First-principles data

Within DFT (r2SCAN), zinc-blende CdSe (-2% biaxial strain parallel to (110)) is found to have a wavenumber of the lowest-lying optical phonon at the Brillouin zone centre (negative if imaginary) of 166.7 cm-1. BiSbAlS4Cl (space group Cm) (in the BiSbAlS4Br lattice) was studied in r2SCAN+D3(BJ), where its wavenumber of the lowest-lying optical phonon at the Brillouin zone centre (negative if imaginary) equals 47.29 cm-1. Within DFT (r2SCAN), RbAlBr6 (space group P1) is found to have a wavenumber of the lowest-lying optical phonon at the Brillouin zone centre (negative if imaginary) of 17.41 cm-1. the scandium lead antimonide Sc2PbSb (space group R-3m) was studied in DFT (PBEsol), where its wavenumber of the lowest-lying optical phonon at the Brillouin zone centre (negative if imaginary) equals 86.48 cm-1.